Simulation summary

PbAl2Te4 (Cccm) by HSE06 with spin-orbit coupling -> calculated VBM–CBM gap 1.39 eV
lanthanum tritelluride (Cmcm, #63) by optB86b-vdW -> mass per unit volume 6.76 g/cm3, formation energy with respect to competing phases -7 meV per atom, density of states at the Fermi energy 0.24 per eV per atom [observed: density = 6.88 g/cm³ (orthorhombic (pseudotetragonal))]
Sc7Sn (P-6m2) by GGA-PBE -> cell volume per atom 23.9 Å³ per atom
CaCdO2 (P63/mmc) by r2SCANh -> cell volume per atom 13.3 Å³ per atom
TaOF3 (P21) by HSE -> calculated VBM–CBM gap 6.04 eV
UPt2In7 (I4/mmm) by r²SCAN -> largest local moment 2.60 μB, spontaneous magnetization 0.00 T, magnitude of the spin polarisation of the Fermi-level density of states 0.0 %, FM stabilisation energy against the most favourable competing order -32 meV per magnetic atom
BaCu₂O₃ (P4₁2₁2, #92) by r²SCAN -> formation energy from the elements -1.46 eV atom⁻¹
Ti₃NiB₂ (Amm2, #38) by GGA-PBE -> mass per unit volume 5.32 g/cm3, formation energy with respect to competing phases 40 meV per atom, cohesion energy 6.17 eV atom⁻¹, density of states at the Fermi energy 0.69 per eV per atom
tetragonal scheelite bismuth vanadium tetraoxide by HSE -> calculated direct band gap 3.33 eV, calculated SOC-corrected band gap 3.05 eV
CdRuBr₆ (C2, #5) by r2SCAN+rVV10 -> cell volume per atom 28.8 Å³ per atom
(Se₃S₃)(Cl₂)₃ (R3, #146) by r2SCAN+D4 -> calculated VBM–CBM gap 2.55 eV
CrMnGaC (P6₃mc, #186) by GGA-PBE -> mass per unit volume 6.99 g/cm3, formation energy with respect to competing phases -3 meV per atom, cohesion energy 4.77 eV atom⁻¹, density of states at the Fermi energy 0.48 per eV per atom
LuMn₄Ge₂ (P4₂/mnm, #136) by r²SCAN -> formation energy from the elements -0.41 eV atom⁻¹
CeIrSi (P213) by GGA-PBE -> magnetization M 0.24 μB per atom
FeMoF6 (Imma) by r2SCAN+U -> current spin polarization along the optimal direction 0.0 %, maximal altermagnetic spin-splitting energy 0.00 eV, average altermagnetic (AM) splitting of opposite-spin bands 0.000 eV, energy by which the lowest altermagnetic ordering is favored over its best non-AM competitor -3.1 meV per magnetic atom
Cs₂Hg₃I₈ (Cm, #8) by HSE -> calculated direct band gap 2.61 eV